Simulation summary

Crystal	Space group	System	Method	Remark	Result
C₁₄H₁₂N₂O₄	P-1	-	DFT (LDA)	doubtful: it includes the strain energy of another functional's geometry	E_form -0.29 eV atom⁻¹
ordered Ba₀.₅Sr₀.₅GeSe₂	P2/m	lattice parameters set to BaSrSn₂Se₄ values	DFT-PBEsol	-	incompressibility 34 GPa
VNb₃S₁₀	Pm	-	AK13	doubtful	average electron effective mass 0.67 m_0
ordered Mg₀.₂Cd₀.₄Zn₀.₄O	Cc	-	DFT-r2SCAN	-	relative energy vs. Imm2 ordering 5.247 meV/atom
CaAu2GeS2Se2	C2	-	HSE06+D3	-	average electron effective mass 0.30 m_0
TiS (titanium monosulfide)	P-6m2	biaxially strained by +0.8% in the (11-20) plane	PET-OMAD-S (machine-learned potential)	-	strain energy Es 1.793 meV/atom; average in-plane normal stress (+ tensile, − compressive) 2.524 GPa
Ti₂SnSrO₆	R3	lattice parameters set to SrSnHf₂O₆ values	GW (G₀W₀@HSE06)	-	calculated band gap 3.56 eV
C48H26N20	P-1	at 3 GPa	DFT (LDA)	doubtful: the gap is so narrow that the bands may be crossed or inverted	calculated Eg^dir 0.170 eV